Calculated properties

Bi on Sc's site in Al3Sc (Pm-3m) was studied in PBEsol on r2SCAN geometries (remark: not checked against measurements), where its Bi impurity formation energy, referenced to bulk Bi and bulk Sc equals 4.58 eV. Within LAK on r2SCAN geometries, an O atom (bonded to 4 In; 3.93 Å from the defect) at interstitial H (charge -1; as H on metal; nearest metals In at 2.1 Å, In at 2.2 Å, In at 2.4 Å, In at 2.5 Å and In at 3.2 Å) in In₂O₃ in the amorphous state (remark: such values missed their lab check; a learned potential made the glass; usually not the lowest form at this charge; includes a lasting rearrangement of the glass; the sign means little, as η is near 1) is found to have a ¹⁷O QCC (C_Q) of -2.26 MHz. Within RPBE on rescaled r2SCAN geometries, Br bound to the Ru vacancy in ruthenium monosilicide (No. 221) (Br next to 8 Si and 4 Ru, including the vacancy's formation, Br taken from Br2 gas, removed Ru referred to the pure element) (remark: not checked against measurements) is found to have a dissolution energy neglecting zero-point vibrations of 7.37 eV and a solution energy with zero-point vibrational energy (ZPVE) evaluated at the r2SCAN level of 7.38 eV. Within rev-vdW-DF2, adsorbed SiI₂CH₃ on Sc–Si-terminated ScSi(010) (lattice constants ordered c < a < b) (remark: some starts fell apart, so it may be short-lived) is found to have a shortest adsorbate-to-substrate Si–Sc bond distance of 2.73 Å, a shortest adsorbate-to-substrate I–Sc bond distance of 2.96 Å, a C–H bond length in the adsorbate of 1.10 Å, a C–Si bond length in the adsorbate of 1.91 Å and a max. Si-I bond length (adsorbate) of 2.87 Å. Within r²SCAN, an isolated 1.06 nm thick (100) slab of titanium nitride (No. 225) (5 atomic layers, with 5.6 F atoms/nm² adsorbed in an ordered layer on the top face) is found to have a z(F) − z(highest film atom) of 1.79 Å and a shortest F–Ti adsorbate–substrate distance of 1.79 Å. Scandium incorporated on the silicon sublattice next to phosphorus incorporated on the carbon sublattice in 4H-silicon carbide (4H polytype, charge 0, C3v symmetry, atom: the defect's P, with 3 Si and 1 Sc as neighbours) was studied in RPBE at r2SCAN's lattice, where its largest wavenumber from the one-atom partial Hessian (rest of the lattice frozen) equals 452 cm-1. A missing gallium atom next to germanium incorporated on the gallium sublattice in wurtzite gallium nitride (No. 186) (net spin 1 μB at charge -1 and 0 μB at charge -2) was studied in HISS, where its mass-weighted structural difference ΔQ = (Σ mi ΔR_i²)^½ between charge states -1 and -2 equals 1.66 amu^½ Å and its max. atomic displacement, -1/-2 equals 0.10 Å. Magnesium incorporated on the zinc sublattice next to lithium incorporated on the zinc sublattice in wurtzite zinc oxide (charge 0, spin 1/2, about Cs symmetry, nucleus: Mg with 4 O at 1.93 to 1.97 Å, part of the defect, 3.28 Å from the atom with the most spin) was studied in r2SCAN on HSE06 geometries (remark: the isotropic part lacks core polarization), where its ²⁵Mg isotropic hyperfine coupling constant equals 0.23 MHz and its ²⁵Mg axial hyperfine parameter b (A∥ = a + 2b) equals -0.03 MHz. Within GGA-PBEsol, boron incorporated on the hafnium sublattice in baddeleyite-type hafnium oxide (charge +3, B relaxed off the site, like an interstitial beside a vacancy) is found to have a B–O distance (7th nearest O among the neighbors of B and of its original site) of 3.21 Å and a B–O bond-stretching force constant (7th closest O atom among the neighbours of B and of its original site) of -0.7 eV/Å². Within r2SCAN+rVV10, the reaction S-S + NH3 → S-NH2 + H-S of one molecule with one S-S bond in GeS₂ in the amorphous state (at one 2.02 Å bond picked as typical, with the attacked S bonded to 1 S and 1 Ge, and the leaving S to 1 S and 1 Ge at an angle of 105° to the bond) (remark: not checked against measurements; a learned potential made the glass) is found to have an initial-state energy (molecule next to the bond) referenced to the free gas and the bare glass of -0.37 eV. Within PBEsol on r2SCAN geometries, Y on W's site in amorphous W2C (mean over sites) (remark: not checked against measurements; a learned potential made the glass; some hops end in hardly any well; sites were chosen for an easy hop of the host's atom) is found to have a vacancy exchange barrier with a neighboring W vacancy of 0.28 eV and a ΔEa vs W self-diffusion, vacancy hop (barrier difference − binding) of -1.34 eV. Within r2SCAN+rVV10, the band of the Si-O stretch of O bonded to Ru and Si (one mode per cell) at the reacting site after the step O-Ru(C5H5)* + H2O → O-Ru(OH)* + CpH (earlier: RuCp2 binds at O-H and loses Cp as CpH) on α-cristobalite SiO₂(101) surface with 4.9 single silanol groups per nm² (1.6 nm² cell) (remark: such values missed their lab check in r2SCAN+rVV10; the product may have lower forms) is found to have a harmonic normal-mode frequency of 985 cm-1 and a harmonic frequency of the deuterated isotopologue (D replacing H) of 979 cm-1. A C atom (bonded to H and 2 C, and to Ti of the surface; one of 2 alike) of intact adsorbed MgCp2 on clean (101)-oriented anatase-type TiO₂ surface (coverage 0.86 per nm²) was studied in r2SCAN+rVV10 (remark: partly dissociated, with a bond stretched by over 18%), where its d_C-H equals 1.08 Å, its minimum C–C bond length equals 1.42 Å, its maximum C–C bond length equals 1.44 Å, its interatomic distance of the C-Ti bond (adsorbate to substrate) equals 2.49 Å and its height above the topmost non-hydrogen atom of the adsorbate-free surface equals 1.8 Å. Within PBE0-D3(BJ) on r2SCAN+rVV10 geometries, the reaction Ge-Se + HF → Ge-F + H-Se of one molecule with one Ge-Se bond in amorphous GeSe (at one 2.37 Å bond picked for a low transition state, with the attacked Ge bonded to 2 Se and 2 Ge, and the leaving Se to 2 Ge at an angle of 113° to the bond) (remark: a learned potential made the glass; the attacked bond doesn't fully break) is found to have a calculated Γ–Γ gap of the periodic cell in the product configuration of 1.98 eV. Within HSE, one H₂O impurity, intact or dissociated to a hydroxyl pair, in a-Ga-Zn-O (Ga:Zn = 5:1) (at a site beside a void where it rests at charge 0 as a whole molecule, with O bonded to Ga at 2.14 Å) (remark: a learned potential made the glass; not checked against measurements, and a related check on crystals missed; one site in one model) is found to have a dissociation energy ΔE_diss (intact molecule → two hydroxyls) of 0.09 eV. Within optB88-vdW//rev-vdW-DF2, CH3 adsorbed on Al-terminated θ-CuAl2(001) precovered with 1.1 iPr-amd per nm² (1.83 nm² cell, iPr-amd: N,N'-diisopropylacetamidinate) (remark: the same calculation in rev-vdW-DF2 missed its lab check on clean surfaces; the clean surface's cell may differ in width) is found to have a change in adsorption energy relative to the clean surface (positive = weaker binding) of -0.08 eV.